Simulation summary

scalar-relativistic ωB97M-V run on pair of neutral Pb and Bi atoms in vacuum, head-on impact, CM-frame energies, lowest electronic state obtained (remark: not checked against measurements; lacks spin-orbit coupling, which matters here) finished: classical turning point at 1 eV = 2.171 Å, classical turning point at 3 eV = 2.065 Å, classical turning point at 10 eV = 1.867 Å, classical turning point at 30 eV = 1.630 Å, classical turning point at 100 eV = 1.347 Å
scalar-relativistic CCSD(T) run on pair of neutral Sr and Nb atoms in vacuum, head-on impact, CM-frame energies, lowest electronic state obtained (remark: not checked against measurements) finished: classical turning point at 3000 eV = 0.4641 Å
scalar-relativistic PBE0 run on pair of neutral P and Pd atoms in vacuum, head-on impact, CM-frame energies, lowest electronic state obtained (remark: not checked against measurements) finished: classical turning point at 1000 eV = 0.541 Å, classical turning point at 3000 eV = 0.3695 Å
scalar-relativistic CCSD(T) run on pair of neutral Cu and Ir atoms in vacuum, head-on impact, CM-frame energies, lowest electronic state obtained (remark: not checked against measurements; lacks spin-orbit coupling, which matters here) finished: classical turning point at 1 eV = 1.820 Å, classical turning point at 3 eV = 1.728 Å, classical turning point at 10 eV = 1.552 Å, classical turning point at 30 eV = 1.338 Å, classical turning point at 100 eV = 1.092 Å